Computed values

When Y₂Cu₃AlGa (Cm) is calculated with GAM, the electronic DOS in a window of about ±0.4 eV centered on the Fermi energy is 0.590 states/eV per atom and the mixing energy relative to Y₂Cu₃Ga₂ and Y₂Cu₃Al₂ in the C2/m structure is 1.720 meV/atom.
We ran PBEsol on Ti₃Mo₂C₅ (C2/m) and found that its electronic DOS in a window of about ±0.4 eV centered on the Fermi energy is 0.373 states/eV per atom, its shear modulus (VRH average) is 215.4 GPa, its aggregate Young's modulus Y (VRH) is 524.8 GPa, its highest Γ-point phonon frequency of the simulation cell is 652.0 1/cm, its Voigt-Reuss-Hill Poisson ratio ν_VRH is 0.218 and its aggregate compressional wave velocity VP is 9.499 km/s.